Within PBEsol, Al_Mg + V_Mg co-doped rocksalt MgO (4 and 2 per 16 f.u.) (most stable configuration found, fully relaxed, C2/m symmetry, pseudocubic a ≤ b ≤ c) (remark: the same calculation in r2SCAN+rVV10 missed its lab check) is found to have a wavenumber of the soft transverse optical phonon polarised along a of 137 1/cm, a soft TO mode frequency for E ∥ b of 284 1/cm, an ω_soft (E ∥ c) of 250 1/cm, a relative contribution of the soft mode to the lattice dielectric constant along a of 0.78, a fraction of the b-axis ionic permittivity due to the soft mode of 0.11 and a soft-mode fraction of the ionic dielectric tensor component ε_ion,cc of 0.13.
Within PBEsol, Ruddlesden-Popper Sr₄Ti₃O₁₀ with 4 Sr replaced by Pb per 2 formula units (most stable configuration found, zero-stress relaxation, SG P1, axes a ≤ b as in the ideal Ruddlesden-Popper cell) (remark: the same calculation in r2SCAN+rVV10 missed its lab check; the cell is polar, so this may be a frozen ferroelectric's response) is found to have a wavenumber of the soft transverse optical phonon polarised along a of 105 1/cm, a soft TO mode frequency for E ∥ b of 137 1/cm, an ω_soft (E ∥ c) of 33 1/cm, a relative contribution of the soft mode to the lattice dielectric constant along a of 0.54, a fraction of the b-axis ionic permittivity due to the soft mode of 0.13 and a soft-mode fraction of the ionic dielectric tensor component ε_ion,cc of 0.33.